- Sr3ZrTi2O9 [Cmmm], -1.5% biaxial strain in the (001) plane: r²SCAN (remark: doubtful) orientationally averaged effective hole mass (harmonic average) 1.265 m₀
- defect chalcopyrite HgGa2S4 [I-4], +1% uniaxial strain along [001]: PBE+D3(BJ) orientationally averaged effective hole mass (harmonic average) 0.401 m₀
- MgZnO2 [P3m1], -0.8% biaxial strain in the (0001) plane: PBE orientationally averaged effective hole mass (harmonic average) 0.894 m₀, energy relative to the unstrained structure 0.986 meV/atom, direction-averaged in-plane stress σip (positive for tension) -1.654 GPa
- HfZr3O8 [P-4m2], +0.8% uniaxial strain along [110]: GLLB-SC (remark: doubtful) orientationally averaged effective hole mass (harmonic average) 1.673 m₀
- monoclinic lithium sulphate, -2.25% uniaxial strain along [010]: r2SCAN+D3(BJ) (remark: doubtful) orientationally averaged effective hole mass (harmonic average) 5.921 m₀
- AgCuO [P4322]: PBEsol (remark: doubtful: the gap is so narrow that the bands may be inverted) orientationally averaged effective hole mass (harmonic average) 0.518 m₀
- demicheleite-(Br) (bismuth sulfide bromide), +3.6% uniaxial strain along [010]: LDA (remark: doubtful) orientationally averaged effective hole mass (harmonic average) 1.434 m₀
- lithium orthothiophosphate (Li3PS4) [I-42m], at 5 GPa: r²SCAN orientationally averaged effective hole mass (harmonic average) 1.159 m₀
- W3MoS8 [Imm2], +1.6% biaxial strain in the (010) plane, other dimensions held: GFN1-xTB (tight binding) (remark: doubtful) orientationally averaged effective hole mass (harmonic average) 0.951 m₀
- ZrCoAs [F-43m]: PBE orientationally averaged effective hole mass (harmonic average) 1.232 m₀, modulus of rigidity (Hill average) 81.13 GPa, E_Hill 206.6 GPa, elastic constant C11 269.9 GPa, elastic constant C12 92.52 GPa
- double perovskite Cs2KInF6, +3% shear strain between [110] and [001]: mBJ (remark: doubtful) orientationally averaged effective hole mass (harmonic average) 4.211 m₀
- Zn3SiO5 [P4/nmm]: PBE (remark: doubtful) orientationally averaged effective hole mass (harmonic average) 1.470 m₀
- tetragonal germania, +0.8% uniaxial strain along [100]: PBEsol orientationally averaged effective hole mass (harmonic average) 1.323 m₀, energy relative to the unstrained structure 0.264 meV/atom, uniaxial normal stress (compression negative) 1.359 GPa
- GaAlSb2 [P3m1]: GLLB-SC orientationally averaged effective hole mass (harmonic average) 0.119 m₀
- Ba3Ti2PbO9 [Amm2]: PBE (remark: doubtful) orientationally averaged effective hole mass (harmonic average) 1.522 m₀
- BiAlO3 [R3m], +1.5% biaxial strain in the (0001) plane, other dimensions held: revPBE orientationally averaged effective hole mass (harmonic average) 1.409 m₀
- boron nitride (BN) [F-43m]: LDA orientationally averaged effective hole mass (harmonic average) 0.524 m₀
- GaB3P4 [P-43m]: PBE orientationally averaged effective hole mass (harmonic average) 0.247 m₀, modulus of rigidity (Hill average) 110.5 GPa, E_Hill 258.8 GPa, elastic constant C11 251.8 GPa, elastic constant C12 70.65 GPa
- InGaAl2Sb4 [Cm]: PBEsol orientationally averaged effective hole mass (harmonic average) 0.081 m₀
- Al4PAs3 [Amm2]: LDA orientationally averaged effective hole mass (harmonic average) 0.257 m₀
- CaZn2O3 [P3m1]: PBEsol orientationally averaged effective hole mass (harmonic average) 1.026 m₀
- ScBi2AlO6 [R3], +2% biaxial strain in the (0001) plane: AM05 orientationally averaged effective hole mass (harmonic average) 2.442 m₀
- Mg2ZrSiO6 [R3]: r²SCAN (remark: doubtful) orientationally averaged effective hole mass (harmonic average) 2.610 m₀
- In3ScO6 [R3]: optB86b-vdW (remark: doubtful) orientationally averaged effective hole mass (harmonic average) 2.012 m₀